First-principles data

* VSi2 [P6222], 0.2 at.% excess V: r2SCAN + transition-state theory with r2SCAN vibrations (remark: this method missed its lab check on diffusion in compounds; leaves out a mechanism that could be faster; a lower path may exist) Arrhenius activation energy at 300 °C of the net-transport (not tracer) diffusivity of V (in the basal plane) 5.73 eV, log10 of the net-transport (not tracer) diffusivity of V in cm²/s at 100 °C (in the basal plane) -77.9, log10 of the net-transport (not tracer) diffusivity of V in cm²/s at 300 °C (in the basal plane) -50.9, log10 of the net-transport (not tracer) diffusivity of V in cm²/s at 400 °C (in the basal plane) -43.4, prefactor of the net-transport (not tracer) diffusivity of V (in the basal plane) 0.3 cm²/s, activation volume of the net-transport (not tracer) diffusivity of V (in the basal plane) 0.69 atomic volumes